Simulation summary

1. Mg2SSe (P-4m2), +0.5% uniaxial strain along [110]: PBEsol strain energy per atom 0.049 meV atom⁻¹, uniaxial stress σ (positive in tension) 0.134 GPa
2. HfZrS4 (#164), +3% biaxial strain in the (0001) plane: r2SCAN+rVV10 strain energy per atom 20.36 meV atom⁻¹, direction-averaged in-plane stress σ_ip (positive for tension) 4.692 GPa
3. Co2NiSi6 (#164), -1.2% biaxial strain in the (0001) plane: SevenNet-0 (machine-learned potential) strain energy per atom 1.461 meV atom⁻¹, direction-averaged in-plane stress σ_ip (positive for tension) -1.464 GPa
4. In3Al2As5 (#160), +1% biaxial strain in the (0001) plane: PET-OMAD-S+D3(BJ) (machine-learned potential) strain energy per atom 2.078 meV atom⁻¹, direction-averaged in-plane stress σ_ip (positive for tension) 1.265 GPa
5. LaLuAl2O6 (#51), -3.6% biaxial strain in the (010) plane: SevenNet-0 (machine-learned potential) strain energy per atom 36.28 meV atom⁻¹, direction-averaged in-plane stress σ_ip (positive for tension) -16.00 GPa
6. antiferrodistortive strontium titanium trioxide, +1.5% uniaxial strain along [001]: PBEsol strain energy per atom 2.053 meV atom⁻¹, uniaxial stress σ (positive in tension) 3.833 GPa
7. GeSi2N4 (#11), -3.6% biaxial strain in the (001) plane: PET-MAD-S 1.6 (machine-learned potential) strain energy per atom 39.82 meV atom⁻¹, direction-averaged in-plane stress σ_ip (positive for tension) -16.91 GPa
8. boron nitride, freestanding sheet, -1% biaxial strain in its plane: Tersoff (force field) strain energy per atom 6.297 meV atom⁻¹, average in-plane stress (tensile positive) -3.825 N/m